First-principles data

BaPbO2 (Pma2) was studied in rev-vdW-DF2, where its heat of formation equals -2.1 eV per atom. Within HSE06, CaPbTi2O6 (P4/mmm) is found to have a calculated lowest direct bandgap of 2.761 eV.